K2CrRhF6 (Fm-3m, No. 225) by r²SCAN+U -> E_f -2.58 eV atom⁻¹
H2Br3 (P-1, No. 2) by r²SCAN+rVV10 -> E_f -0.19 eV atom⁻¹
LaLuSe3 (Cmcm, No. 63) by vdW-DF3-opt2 -> net magnetic moment μ 0.00 μB/atom
Li2ZrBr4Cl2 (C2/c, No. 15) by diffusion Monte Carlo on cohesion (with LDA's fixed nodes, against r²SCAN) -> ΔE_coh (DMC − DFT) 0.06 eV atom⁻¹
Ta2Os2Si (P-3m1, No. 164) by r2SCAN -> E_f -0.32 eV atom⁻¹
Cs3ScF6 (Fm-3m) by PBE -> volumetric mass density 3.96 g/cm3, decomposition energy ΔEd (compound minus competing phases) 15 meV atom⁻¹, cohesive energy per atom 4.59 eV atom⁻¹
chalcopyrite LiInSe2 (I-42d) by HSEsol -> computed E_gap 2.56 eV; vs experimental value: LiInSe2 (Pna21): band gap = 2.86 eV
Rh2TaSbO8 (Imm2, No. 44) by HSE06 -> computed E_gap 2.41 eV
FeF2·2H2O (C2/m, No. 12) by r²SCAN+rVV10 -> E_f -1.51 eV atom⁻¹
CsFeTiO4 (C2) by r²SCAN+U -> volume per atom 19.2 Å3/atom
Ni3Sb2S2 (C2/m, No. 12) by r²SCAN+rVV10 -> volume per atom 17.0 Å3/atom
K2CuSb (Cmcm, No. 63) by HSEsol -> E_f -0.39 eV atom⁻¹
BaSrCo2O6 (P-6m2, No. 187) by r²SCAN+U -> E_f -1.93 eV atom⁻¹
WCrReP (I-42m, No. 121) by r2SCAN -> E_f -0.18 eV atom⁻¹
orthorhombic HCl by rev-vdW-DF2 -> E_f -0.57 eV atom⁻¹
CsI2Br (Pmn21) by HSE06 -> computed E_gap 3.02 eV